crystal  case  functional  remark  min. O-La bond distance [Å]  longest O–La bond [Å]
hydroxylated hexagonal La2O3(0001), with 10.0 OH per nm²  surface O atom (bonded to 6 La; 3.2 Å below the surface's top heavy atom; one of 2 alike)  r²SCAN+rVV10  one of several forms of this termination; the surface is metastable, as it has a lower form  2.44  2.93